Computed values

When cubic rubidium germanium bromide [Pm-3m, no. 221] is calculated with r²SCAN (remark: without LO-TO splitting), the top optical phonon is 84 cm-1.